With PBEsol, we obtain for the band of the Ge-Si stretch of SiH bonded to two Cl and Ge (mixed with the motion of the slab's own bonds; one mode per cell) at the reacting site after the step SiH2Cl2(g) → SiHCl2* + H* (at the two atoms of one dimer (bare Si and bare Ge)) on bare silicon (001) surface with a 2×1 reconstruction (2.4 nm² cell) (remark: not checked against measurements; the product may have lower forms) an infrared intensity (per cell, field normal to the surface) of 0.0 km/mol.